Computed values

r2SCAN run on amorphous-phase InGaZnO₄, O atom (bonded to 3 In; 2.88 Å from the defect) at an O vacancy holding one H (charge +1; as H on metal; the missing O was bonded to 3 In and 1 Ga; nearest metals Ga at 1.9 Å, In at 2.2 Å, In at 2.4 Å, In at 2.6 Å and Ga at 3.6 Å) (remark: not checked against measurements; a learned potential made the glass; without the cell's charged background, about 0.2 eV higher per unit of positive charge; with the core hole its sign may differ) finished: initial-state ΔBE(O 1s) vs. the O mean in the defect-free film = -0.48 eV, initial-state O 1s core-level shift (CLS) from the same atom's binding energy in the pristine structure = 0.08 eV